Computed values

ωB97M-V//ωB97X-D3(BJ) gives the gas-phase dissociative electron attachment e⁻ + BMe2Ph → BMePh⁻ + CH3 (remark: not checked against measurements; a ground state's spin is unsure) a thermochemical threshold energy at 0 K of 4.03 eV.

LAK on r²SCAN geometries gives an In atom (bonded to 5 O at 2.14 to 2.20 Å) in In-Ga-Zn oxide (amorphous, 3:1:1 metal atomic ratio) (undefected host, quenched structure no. 5) (remark: such values missed their lab check, which had only other elements; a learned potential made the glass) a quadrupole coupling C_Q of ¹¹⁵In of 202 MHz.

rev-vdW-DF2//r²SCAN+rVV10 gives the ligand transfer O* + BBr3 → O-BBr2* + Br*, which hands Br to a top Hf atom (originally bonded to 6 O) on bare monoclinic HfO2(-111) (1.31 nm² cell) (remark: not checked against measurements; a higher saddle may lie on the way) an activation barrier (from the adsorbed state) of 0.28 eV.

DFT (r2SCAN) gives an O atom (bonded to 1 In, 2 Ga and 1 Zn; 3.36 Å from the defect) at interstitial H (charge -1; as H on metal; nearest metals Ga at 1.8 Å, In at 1.9 Å, Ga at 2.8 Å, Ga at 3.0 Å and Zn at 3.2 Å) in amorphous In-Ga-Zn oxide (In:Ga:Zn = 1:4:1) (remark: such values missed their lab check; a learned potential made the glass; usually not the lowest form at this charge) a quadrupole coupling C_Q of ¹⁷O of -3.47 MHz and a field-gradient asymmetry η of 0.85.